Formula & Symmetry & Case & Functional & Remark & Result \\
\hline
ScSbSe3 & - & substitutional Ge impurity at the Sb site (Ge_Sb) in a sheet, substituted fraction x = 1/4 & PBEsol & - & energy of substitution 0.25 eV \\
alumina (Al2O3) & Pm & substitutional N impurity at the O site (N_O) (site 8 of 9), substituted fraction x = 1/18 & GW (G0W0@r2SCAN) & - & calculated occupied-unoccupied gap 4.231 eV \\
Y3Zn9Al2 & C2/m & neutral Y on the Al site (Y_Al), 28-atom supercell, elemental reference states & PET-MAD-S 1.6 (machine-learned potential) & - & formation enthalpy 1.43 eV \\
TiW3 & Immm & (0 1 0) surface plane, film thickness 6.6 Å & MS-B86bl & doubtful: it includes the strain energy of another functional's geometry & E_surf 3.18 J m⁻² \\
Hf5RuRh4 & P4/mmm & (1 1 0) surface plane, film thickness 9.3 Å & GAM & doubtful: it includes the strain energy of another functional's geometry & E_surf 2.00 J m⁻² \\
Na2MoCl2F4 & C2/m & - & PBEsol & - & total magnetic moment per atom 0.22 μB per atom \\
GeSi3C3Sn & P1 & - & PBEsol & - & near-Fermi-level density of states (DOS, window half-width ≈ 0.4 eV) 0.175 states/eV per atom \\
AlB2-type vanadium diboride & - & substitutional Co impurity at the vanadium site (Co_V), substituted fraction x = 1/8 & BEEF-vdW & - & near-Fermi-level density of states (DOS, window half-width ≈ 0.4 eV) 0.431 states/eV per atom; spin polarization near the Fermi level -2.63 %; net μ_spin per cell 2.135 Bohr magnetons; largest atomic spin magnetic moment 0.972 Bohr magnetons \\
HfGe & Fm-3m & (0 0 1) surface plane, film thickness 10.7 Å & PET-MAD-S 1.6 (machine-learned potential) & - & E_surf 1.00 J m⁻² \\
Ti2Sn3S6Se4 & P3m1 & neutral S vacancy (site 2 of 6), 45-atom cell, from the pure elements & r2SCAN & doubtful: it includes the strain energy of another functional's geometry & formation enthalpy 1.96 eV \\
Pt2GaSi & P21/m & (0 0 1) surface plane, film thickness 12.5 Å & HSE06 & - & near-Fermi-level density of states (DOS, window half-width ≈ 0.2 eV) 0.237 states/eV per atom \\
hexagonal tungsten disilicide & P6222 & substitutional K impurity at the W site (K_W), substituted fraction x = 1/9 & r2SCAN & - & a 4.681 Å; c 6.616 Å; mean dopant–neighbour distance over the 10 closest atoms 2.738 Å; ΔV_atom/V_atom 4.407 % \\